DFT results

With HSE06 with spin-orbit coupling, we obtain for tetragonal Ag₂MgGeSe₄ (P4̄2m) a difference between the direct and fundamental band gaps (HSE06+SOC) of 0.19 eV and an Eg(HSE06) − Eg(HSE06+SOC) of 0.09 eV.